Experiment gives Cr2B (phase not stated) a work function of 2.58 eV (298 K). We ran r2SCAN meta-GGA on a (100) slab of CuAl2-type dichromium boride (top layer Cr, then Cr) and found that its work function is 4.28 eV.

When a (001) slab of TiIrPtAl [I-4m2, No. 119] (top layer TiAl, then IrPt) is calculated with r2SCAN meta-GGA, the work function is 3.93 eV.

When Ti5Si3 (P63/mcm) is measured, the work function is 3.71 eV. When a (10-11) slab of Mn5Si3-type pentatitanium trisilicide (top layer Si, then Ti) is calculated with r2SCAN meta-GGA, the work function is 3.70 eV.

We ran r2SCAN meta-GGA on the (11-21) surface of PrAuIn [P-62m] (ending in AuIn over Pr) and found that its work function is 3.92 eV.

We ran r2SCAN meta-GGA on a (110) slab of CeIr2 [Fd-3m, No. 227] (top layer Ir, then CeIr) and found that its work function is 4.45 eV.

When a (101) slab of zircon-type yttrium chromate(V) (top layer Y, then 2 O) is calculated with r2SCAN meta-GGA, the work function is 3.33 eV.

When a (02-21) slab of Sr3EuRhO6 [R-3c, No. 167] (top layer O, then SrEuO (out of SrEuO2) and O) is calculated with r2SCAN meta-GGA, the work function is 2.92 eV.

We ran r2SCAN meta-GGA on a (100) slab of Cr3PdN [P-4m2, No. 115] (top layer Cr2N, then CrPd) and found that its work function is 4.01 eV.

We ran r2SCAN meta-GGA on a (110) slab of ZrNb5 [Cmmm, No. 65] (top layer Zr, then Nb) and found that its work function is 3.44 eV.

When a (401) slab of Mo3Al8 [C2/m, No. 12] (top layer Mo3Al8, then Mo3Al8) is calculated with r2SCAN meta-GGA, the work function is 4.33 eV.

When the (001) surface of LiBa3Ru2O9 [Cmcm] (ending in half a plane of Li over BaO3) is calculated with r2SCAN meta-GGA, the work function is 4.10 eV.

We ran r2SCAN meta-GGA on a (110) slab of A15 Mo3Ge [Pm-3n, No. 223] (top layer Mo, then Mo and Mo) and found that its work function is 3.85 eV.

We ran r2SCAN meta-GGA on the (100) surface of BaNb7O9 [P4/mmm] (ending in Nb5O4 over BaNb2O5) and found that its work function is 3.09 eV.

We ran r2SCAN+rVV10 on the (001) surface of Ba2VS4 [P21/m] (ending in Ba over S) and found that its work function is 2.77 eV.

When the (0001) surface of CrPdP [P-62m] (ending in Cr3P over Pd3P2) is calculated with r2SCAN meta-GGA, the work function is 3.97 eV.

When a (100) slab of C15 YPt2 (top layer half a layer of Y, then 2 Pt) is calculated with r2SCAN meta-GGA, the work function is 3.48 eV.